Simulation summary

Compound; Case; Functional; Remark; min. E_seg, E(most stable segregation site) − E(most stable site in bulk Cu) [eV]
Mo at the Σ11 (113)[1-10] symmetric tilt grain boundary in fcc Cu; 1.18 solute atoms per nm²; GGA-PBEsol; the same calculation in r2SCAN missed its lab check; -0.20